Computed values

r2SCAN meta-GGA predicts that Cs6Ag3AuI2 [I4mm] (remark: doubtful) has a mean electronic dielectric constant ε∞ of 5.139 and a long-wavelength index of refraction (isotropic average) of 2.267.

DFT-LDA gives InGa2BP4 [Cm] a calculated E_gap of 0.65 eV.